DFT results

When a crystalline V$_3$ScN$_4$ electrode on HfO$_2$, interfacial oxygen 7 nm⁻² is calculated with DFT (r2SCAN) (remark: a learned potential made the glass), the work function of the parted electrode is 5.046 eV.

We ran DFT (r2SCAN) on a crystalline Nb$_3$Pb electrode on HfO$_2$, interfacial oxygen 4.5 nm⁻² (remark: a learned potential made the glass) and found that its work function of the parted electrode is 4.539 eV and its unrelaxed work of separation is 2.284 J/m².

When a Pt$_3$Tl electrode on Al$_2$O$_3$ is calculated with DFT (r2SCAN) (remark: a learned potential made the glass), the work function of the parted electrode is 4.463 eV and the unrelaxed work of separation is 0.643 J/m².

When a largely disordered LuTi electrode on HfO$_2$, interfacial oxygen 2 nm⁻² is calculated with DFT (r2SCAN) (remark: a learned potential made the glass), the work function of the parted electrode is 3.234 eV and the unrelaxed work of separation is 4.345 J/m².

When a Be$_3$Sb electrode on Al$_2$O$_3$ is calculated with DFT (r2SCAN) (remark: a learned potential made the glass), the work function of the parted electrode is 4.110 eV and the unrelaxed work of separation is 1.806 J/m².

When crystalline Re3Hf on amorphous ZrO2 with 4.5 O/nm² between them is calculated with DFT (r2SCAN) (remark: a learned potential made the glass), the work function of the parted electrode is 4.650 eV and the unrelaxed work of separation is 3.653 J/m².

We ran DFT (r2SCAN) on a largely disordered Pb$_3$Ru electrode on Al$_2$O$_3$, interfacial oxygen 7 nm⁻² (remark: a learned potential made the glass) and found that its work function of the parted electrode is 4.088 eV.

We ran DFT (r2SCAN) on a Ga$_3$Zr electrode on HfO$_2$ (remark: a learned potential made the glass) and found that its work function of the parted electrode is 4.057 eV and its unrelaxed work of separation is 1.111 J/m².

When a crystalline NbTiC$_2$ electrode on Al$_2$O$_3$, interfacial oxygen 7 nm⁻² is calculated with DFT (r2SCAN) (remark: a learned potential made the glass), the work function of the parted electrode is 5.058 eV.

When a crystalline Ir$_3$Ru electrode on ZrO$_2$, interfacial oxygen 7 nm⁻² is calculated with DFT (r2SCAN) (remark: a learned potential made the glass), the work function of the parted electrode is 6.352 eV and the unrelaxed work of separation is 1.425 J/m².

When crystalline Ti3Ag on amorphous HfSiO4 with 7 O/nm² between them is calculated with DFT (r2SCAN) (remark: a learned potential made the glass), the work function of the parted electrode is 3.671 eV and the unrelaxed work of separation is 1.816 J/m².

We ran DFT (r2SCAN) on a largely disordered HfRu electrode on HfO$_2$, interfacial oxygen 7 nm⁻² (remark: a learned potential made the glass) and found that its work function of the parted electrode is 4.497 eV.

We ran DFT (r2SCAN) on a Co$_3$Zr electrode on Al$_2$O$_3$ (remark: a learned potential made the glass) and found that its work function of the parted electrode is 3.563 eV and its unrelaxed work of separation is 2.511 J/m².

We ran DFT (r2SCAN) on largely disordered La on amorphous ZrO2 with 4.5 O/nm² between them (remark: a learned potential made the glass) and found that its work function of the parted electrode is 2.756 eV.

When crystalline VWN2 on amorphous HfSiO4 with 4.5 O/nm² between them is calculated with DFT (r2SCAN) (remark: a learned potential made the glass), the work function of the parted electrode is 5.590 eV.

When crystalline PtTc on amorphous Al2O3 with 7 O/nm² between them is calculated with DFT (r2SCAN) (remark: a learned potential made the glass), the work function of the parted electrode is 6.029 eV and the unrelaxed work of separation is 1.683 J/m².

When a Rh$_3$Hf electrode on Al$_2$O$_3$ is calculated with DFT (r2SCAN) (remark: a learned potential made the glass), the work function of the parted electrode is 4.217 eV and the unrelaxed work of separation is 1.881 J/m².

When a crystalline IrNi electrode on HfO$_2$ is calculated with DFT (r2SCAN) (remark: a learned potential made the glass), the work function of the parted electrode is 5.342 eV and the unrelaxed work of separation is 1.514 J/m².

When largely disordered RuTl on amorphous Al2O3 with 7 O/nm² between them is calculated with DFT (r2SCAN) (remark: a learned potential made the glass), the work function of the parted electrode is 3.952 eV.

We ran DFT (r2SCAN) on a Ni electrode on Al$_2$O$_3$ (remark: a learned potential made the glass) and found that its work function of the parted electrode is 4.392 eV and its unrelaxed work of separation is 1.655 J/m².

We ran DFT (r2SCAN) on a largely disordered BeRu electrode on ZrO$_2$, interfacial oxygen 4.5 nm⁻² (remark: a learned potential made the glass) and found that its work function of the parted electrode is 5.077 eV.

We ran DFT (r2SCAN) on a crystalline PtW electrode on HfSiO$_4$, interfacial oxygen 4.5 nm⁻² (remark: a learned potential made the glass) and found that its work function of the parted electrode is 5.664 eV and its unrelaxed work of separation is 1.543 J/m².

When crystalline NbAlC2 on amorphous Al2O3 with 2 O/nm² between them is calculated with DFT (r2SCAN) (remark: a learned potential made the glass), the work function of the parted electrode is 4.643 eV and the unrelaxed work of separation is 2.655 J/m².

When crystalline Pd3Ni on amorphous Al2O3 with 4.5 O/nm² between them is calculated with DFT (r2SCAN) (remark: a learned potential made the glass), the work function of the parted electrode is 5.845 eV and the unrelaxed work of separation is 1.792 J/m².

When Mo3Ni on amorphous HfO2 is calculated with DFT (r2SCAN) (remark: a learned potential made the glass), the work function of the parted electrode is 4.167 eV and the unrelaxed work of separation is 2.417 J/m².

When a crystalline Pd electrode on ZrO$_2$, interfacial oxygen 7 nm⁻² is calculated with DFT (r2SCAN) (remark: a learned potential made the glass), the work function of the parted electrode is 5.992 eV and the unrelaxed work of separation is 1.988 J/m².

We ran DFT (r2SCAN) on Zr3Au on amorphous HfO2 (remark: a learned potential made the glass) and found that its work function of the parted electrode is 3.438 eV and its unrelaxed work of separation is 3.490 J/m².

We ran DFT (r2SCAN) on a largely disordered CdHf electrode on ZrO$_2$, interfacial oxygen 2 nm⁻² (remark: a learned potential made the glass) and found that its work function of the parted electrode is 3.968 eV and its unrelaxed work of separation is 4.181 J/m².

When a largely disordered LaPt electrode on Al$_2$O$_3$, interfacial oxygen 2 nm⁻² is calculated with DFT (r2SCAN) (remark: a learned potential made the glass), the work function of the parted electrode is 2.709 eV and the unrelaxed work of separation is 2.951 J/m².

When AgNi on amorphous HfO2 is calculated with DFT (r2SCAN) (remark: a learned potential made the glass), the work function of the parted electrode is 4.243 eV and the unrelaxed work of separation is 0.786 J/m².

When a crystalline MoZn electrode on Al$_2$O$_3$, interfacial oxygen 2 nm⁻² is calculated with DFT (r2SCAN) (remark: a learned potential made the glass), the work function of the parted electrode is 4.807 eV and the unrelaxed work of separation is 1.769 J/m².

When a Zr$_3$Si electrode on ZrO$_2$ is calculated with DFT (r2SCAN) (remark: a learned potential made the glass), the work function of the parted electrode is 3.455 eV and the unrelaxed work of separation is 3.906 J/m².